Calculations on AgHgAsS3 [Cc] (+1.6% biaxial strain in the (010) plane) with DFT-PBE yield an E(ε) − E(0) of 1.807 meV/atom and an average in-plane normal stress (+ tensile, − compressive) of 0.809 GPa.
Calculations on rubidium tin bromide [Pm-3m, No. 221] (-1% (111) biaxial strain) with PET-MAD-S 1.6+D3(BJ) (machine-learned potential) yield a volume per atom of 38.0 Å³/atom.
Calculations on tungsten molybdenum oxide (WMoO6) [P21, No. 4] with optB88-vdW (remark: doubtful: it includes the strain energy of another functional's geometry) yield a heat of formation of -2.27 eV/atom.
With PBE+D3(BJ), we obtain for BiTaSe4 [P-6m2] (-1.5% biaxial strain in the (0001) plane) a density of states N(E) averaged over approximately EF ± 0.2 eV of 0.739 states/eV per atom, an E(ε) − E(0) of 4.623 meV/atom and an average in-plane normal stress (+ tensile, − compressive) of -1.925 GPa.
With DFT-PBEsol, we obtain for gold aluminum oxide (AuAlO3) [C2/c, No. 15] a hole effective mass (harmonic mean over directions) of 1.744 m₀.
With HSE03, we obtain for tungsten tin sulfide (WSnS4) [P-6m2, No. 187] a calculated Eg of 0.38 eV.
Calculations on cadmium magnesium telluride (CdMgTe2) [P3m1, No. 156] with MACE-MPA-0+D3(BJ) (machine-learned potential) yield a heat of formation of -0.58 eV/atom.
With DFT-PBEsol, we obtain for magnesium cadmium selenide (MgCd2Se3) [P21, No. 4] (under uniaxial strain of -1% in the [010] direction) (remark: doubtful: it relaxed to a cell whose proportions differ from the given one's by over 8%) a hole effective mass (harmonic mean over directions) of 0.322 m₀, an E(ε) − E(0) of 0.343 meV/atom and an applied uniaxial stress (σ > 0 for tension) of -0.402 GPa.